DFT results

When rhombohedral Na2HgMnCl6 [No. 146] (spins antiparallel between neighbouring (0001) planes) is calculated with HSE06, the computed E_g is 3.06 eV.
We ran HISS+SOC on Zr3TiC2In2 [P3m1] and found that its atomic volume is 17.3 Å³/atom.
We ran SevenNet-0 (machine-learned potential) on rhombohedral Li3CuF6 [No. 146] and found that its min. optical phonon freq. at Γ (imag. as negative) is 129.0 cm-1.
When monoclinic K3NaAu2As2 [No. 6] (under an applied pressure of 4 GPa) is calculated with r2SCAN, the atomic volume is 24.8 Å³/atom.